Compound & Space group & Case & Method & Remark & Result & experiment \\
\hline
LiIBr2 & P6_3/mmc, #194 & +2% uniaxial strain along [1-100] & DFT-PBEsol & doubtful & mean clamped-ion dielectric constant 5.051; directionally averaged long-wavelength refractive index 2.248 & - \\
Ba4RhAsCl2 & P2/m, #10 & - & EV93 & - & mean clamped-ion dielectric constant 6.399; directionally averaged long-wavelength refractive index 2.530 & - \\
NaCa2AgBr6 & R3 & - & r2SCAN+D3(BJ)-ATM & - & mean clamped-ion dielectric constant 3.180; directionally averaged long-wavelength refractive index 1.783; optical anisotropy Δn (ne − no) -0.004 & - \\
CsK2RbAu2P2 & Pm & - & DFT-r2SCAN & doubtful & mean clamped-ion dielectric constant 6.051; directionally averaged long-wavelength refractive index 2.460 & - \\
Cs4H3Br & Pmmm, #47 & - & DFT (LDA) & - & mean clamped-ion dielectric constant 3.186; directionally averaged long-wavelength refractive index 1.785 & - \\
CsH2As & Amm2, #38 & - & DFT-r2SCAN & - & mean clamped-ion dielectric constant 3.717; directionally averaged long-wavelength refractive index 1.928 & - \\
Na2TlInI4 & P2/m, #10 & - & GAM & - & mean clamped-ion dielectric constant 4.433; directionally averaged long-wavelength refractive index 2.106 & - \\
HfS2 & P2_1/c, #14 & - & DFT-PBEsol & doubtful & mean clamped-ion dielectric constant 11.65; directionally averaged long-wavelength refractive index 3.414 & HfS2 (P-3m1): electronic permittivity = 6.2 (in the basal plane, infrared reflectivity), refractive index = 2.49 \\
SrMgO2 & P4/nmm, #129 & - & AK13 & - & mean clamped-ion dielectric constant 3.182; directionally averaged long-wavelength refractive index 1.784; optical anisotropy Δn (ne − no) 0.058 & - \\
Cs3RhF6 & R-3, #148 & - & DFT (LDA) & - & mean clamped-ion dielectric constant 2.738; directionally averaged long-wavelength refractive index 1.655; optical anisotropy Δn (ne − no) 0.005 & - \\
Be2Hg2SeS3 & Pm, #6 & - & DFT-PBEsol & doubtful & mean clamped-ion dielectric constant 7.822; directionally averaged long-wavelength refractive index 2.797 & - \\
PbTiF6 & Fm-3m, #225 & +1.5% uniaxial strain along [001] & DFT-PBEsol & - & mean clamped-ion dielectric constant 2.506; directionally averaged long-wavelength refractive index 1.583; optical anisotropy Δn (ne − no) -0.002 & - \\
Li2RbPSe3S & Cm, #8 & - & DFT-PBEsol & - & mean clamped-ion dielectric constant 4.867; directionally averaged long-wavelength refractive index 2.206 & - \\
NaSr2InI5Br & P1, #1 & - & DFT-r2SCAN & - & mean clamped-ion dielectric constant 3.462; directionally averaged long-wavelength refractive index 1.861 & - \\
BaBiBS4 & C2/m, #12 & - & DFT-r2SCAN & - & mean clamped-ion dielectric constant 5.805; directionally averaged long-wavelength refractive index 2.409 & - \\
Fr2LuAgI3Br3 & Fmm2 & - & AM05 & - & mean clamped-ion dielectric constant 4.056; directionally averaged long-wavelength refractive index 2.014 & - \\